compound; case; theory; remark; average Bader charge of Si [e]; average Bader charge of Hf [e]; average Bader charge of Zr [e]; average Bader charge of O [e]
Si-substituted Hf0.5Zr0.5O2 with the tetragonal P42/nmc structure and an Si cation fraction of 6.25%; on a (001) polar-phase template at -2% epitaxial strain, in its own energetically favored orientation, one Hf15Zr15Si2O64 quasirandom configuration; r²SCAN+rVV10; the tetragonal cell is distorted, and is tetragonal only on average; 3.31; 2.73; 2.69; -1.37